Calculated properties

Task: estimate the r2SCAN result for a (110) film of BaPdGa (about 10 Å thick (on the ordered crystal's own axes)).
Answer: density of states within about 0.2 eV of the Fermi level 0.628 states/eV per atom

Task: estimate the PBEsol+SOC result for the (100) surface plane of Rh4Co (C2/m, monoclinic) (11.4 Å film).
Answer: density of states within about 0.2 eV of the Fermi level 1.560 states/eV per atom, largest spin moment on one atom 1.758 μB and largest orbital moment on one atom, in size 0.100 μB

Task: estimate the HSE06 result for the (100) surface plane of Sc5Sb4S (I4/mmm, tetragonal) (8.1 Å film).
Answer: density of states within about 0.2 eV of the Fermi level 0.307 states/eV per atom

Task: estimate the PBEsol result for the (100) surface plane of YNiSiN (P4/nmm, tetragonal) (3.6 Å film).
Answer: density of states within about 0.2 eV of the Fermi level 0.288 states/eV per atom

Q: What does HSE06 give for Mn2Fe5Co (P3m1)?
A: The density of states within about 0.2 eV of the Fermi level is 0.747 states/eV per atom.

Q: What does mBEEF give for the (110) surface plane of ScZrRuCo (P4mm, tetragonal) (9.0 Å film)?
A: The density of states within about 0.2 eV of the Fermi level is 0.632 states/eV per atom and the spin polarisation near the Fermi level is -17.71 %.

Q: What does HISS give for the (10-10) surface plane of AuBi2Sb (R-3m, rhombohedral) (6.2 Å film)?
A: The density of states within about 0.2 eV of the Fermi level is 0.243 states/eV per atom.

Q: What does LDA give for a (100) film of Y2Mo2Ge2C (about 9 Å thick (on the ordered crystal's own axes), with W for the outermost Mo)?
A: The density of states within about 0.2 eV of the Fermi level is 0.561 states/eV per atom.